Simulation summary

monoclinic ordered In0.4Ga0.6P0.8Sb0.2 (space group Cm) by GGA-PBEsol → CBM effective mass 0.06 m_0
KPbTa2O6 (space group Fm-3m) by GGA-PBEsol → atomic volume 12.9 Å3/atom
monoclinic PdGeS2Se (space group C2/m) by r2SCAN+rVV10 → atomic volume 22.4 Å3/atom
rhombohedral PtTa3S4Te4 (space group R3m) by MACE-MPA-0 (machine-learned potential) → atomic volume 24.2 Å3/atom
trigonal MgGeF6 (space group P-31c), lattice parameters set to MgTiF6 values by HSE → theoretical bandgap energy 8.26 eV
monoclinic Cu3AsSSe3 (space group Cm) by PET-OMat-S (machine-learned potential) → bulk elastic modulus 66 GPa
Hf2MnFeIr2Al2 (space group P-4m2) by r2SCAN+rVV10 (remark: doubtful) → elastic stiffness c44 111.3 GPa, orbital magnetic moment of the most magnetic element 0.011 Bohr magnetons, Poisson's ratio from the Hill-averaged bulk and shear moduli 0.334, polycrystalline longitudinal elastic wave velocity v_l 4.639 km s⁻¹, v_t (polycrystal) 2.317 km s⁻¹, elastic-constant Debye temperature T_D 312.4 K
monoclinic ruthenium oxide (RuO4) (space group C2/c), at a pressure of 1.5 GPa by ωB97X → theoretical minimum direct band gap 8.657 eV, median photon energy of the optical transitions 11.89 eV
tetragonal BiAsOS2 (space group P4/nmm) by BEEF-vdW → theoretical bandgap energy 0.69 eV
monoclinic SnFeLaPbO6 (space group Pc) by GGA-PBEsol (remark: not the ground state) → elastic-constant Debye temperature T_D 402.2 K
hexagonal Rh5Pt intermetallic (space group P-62m), lattice parameters set to Pd5Pt values by r²SCAN → bulk elastic modulus 189 GPa
rhombohedral V3Si4C7 (space group R3m), at a pressure of 7.5 GPa by PBEsol+DMFT → largest local d moment surviving at long times in the paramagnet 0.200 Bohr magnetons, max. d-shell μ_inst 1.715 Bohr magnetons, effective mass enhancement 1.171